Calculated properties

Task: estimate the r²SCAN result for the (10-10) surface of Li4Ba (space group #194) (top layer 4 Li, then Li).
Answer: work function 2.8 eV

Q: What does r²SCAN+rVV10 give for the (010) surface of Y6GaTe5 (space group #12) (top layer Te, then Te and 2 Y)?
A: The work function is 3.0 eV.

Q: What does r²SCAN give for the (11-1) surface of Bi2IrO6 (space group #7) (top layer O, then O and O)?
A: The work function is 6.3 eV.

Q: What does r²SCAN give for the (0001) surface of Gd2CBr (space group #194) (top layer half a plane of Br, then Gd)?
A: The work function is 4.0 eV.

Task: estimate the r²SCAN result for the (20-1) surface of Nb2VSe4 (space group #12) (top layer Se, then Se and Nb).
Answer: work function 4.7 eV

Task: estimate the r²SCAN result for the (10-10) surface of Zr3C2S (space group #194) (top layer 0.5 S (out of ZrS), then Zr (out of ZrC), C (out of ZrC), ZrS0.5 (out of ZrS) and ZrC).
Answer: work function 3.4 eV

Q: What does r²SCAN give for the (10-11) surface of C14 TiCr2 (top layer TiCr, then Ti)?
A: The work function is 3.5 eV.

Task: estimate the r²SCAN result for the (10-1) surface of InNb2O6 (space group #12) (top layer O, then O and NbO).
Answer: work function 4.8 eV

Q: What does r²SCAN give for the (010) surface of CaV4O8 (space group #8) (top layer CaV4O8, then CaV4O8)?
A: The work function is 4.6 eV.

Q: What does r²SCAN give for the (110) surface of W3Al (space group #223) (top layer Al, then W)?
A: The work function is 4.3 eV.

Task: estimate the r²SCAN result for the (101) surface of BaNb7O9 (space group #123) (top layer 2 O, then Nb2O2).
Answer: work function 3.8 eV

Task: estimate the r²SCAN result for the (111) surface of ScMgCo4 (space group #216) (top layer Co, then Sc).
Answer: work function 3.5 eV

Q: What does r²SCAN give for the (101) surface of Co5Al4Ge (space group P4/mmm) (ending in CoAl over CoAl and CoGe)?
A: The work function is 4.0 eV.

Q: What does r²SCAN give for the (311) surface of half-Heusler LiAuSb (top layer Au, then Li)?
A: The work function is 3.7 eV.

Task: estimate the r²SCAN result for the (101) surface of BaAgSn3 (space group #107) (top layer Ba, then Sn and Sn).
Answer: work function 2.2 eV

Q: What does r²SCAN give for the (210) surface of Ta3Ru5B2 (space group #127) (top layer Ta, then Ta and TaRu3)?
A: The work function is 4.6 eV.

Q: What does r²SCAN give for the (0001) surface of LiHg3 (space group P63/mmc) (ending in LiHg3 over LiHg3)?
A: The work function is 3.9 eV.

Task: estimate the r²SCAN result for the (001) surface of CaPtCuSi2 (space group #119) (top layer half a plane of Ca, then Si).
Answer: work function 2.6 eV

Task: estimate the r²SCAN+rVV10 result for the (001) surface of ZnInGaTeSe3 (space group #1) (top layer half a plane of Te, then Ga).
Answer: work function 5.1 eV

Task: estimate the r²SCAN result for the (20-1) surface of Mg(NO3)3 (space group #9) (top layer O, then Mg, O and N).
Answer: work function 8.3 eV

Q: What does r²SCAN give for the (001) surface of Ag6GeO4(SO4) (space group #141) (top layer 4 Ag, then 2 O)?
A: The work function is 4.3 eV.

Q: What does r²SCAN give for the (0001) surface of HfRuSi (space group P-62m) (ending in Hf3Si over Ru3Si2)?
A: The work function is 4.2 eV.

Q: What does r²SCAN give for the (01-12) surface of Y5Hf3N8 (space group #166) (top layer 2 N, then Y3Hf)?
A: The work function is 1.5 eV.

Q: What does r²SCAN give for the (001) surface of TiPdSi (space group #62) (top layer Pd, then Si)?
A: The work function is 4.2 eV.